DFT results

ωB97M-V//ωB97X-D3(BJ) run on the gas-phase reaction HfCpCl3 + SiH3OH → Hf(OSiH3)Cl3 + CpH, second reactant: a molecular model of a lone silanol, in its smallest model; surface modeled: silica (remark: not checked against measurements) finished: Gibbs free energy change for the reaction at 100 °C and 1 bar = 2.1 kJ/mol, Gibbs free energy change for the reaction at 200 °C and 1 bar = 1.8 kJ/mol, Gibbs free energy change for the reaction at 300 °C and 1 bar = 1.7 kJ/mol, Gibbs free energy change for the reaction at 400 °C and 1 bar = 1.8 kJ/mol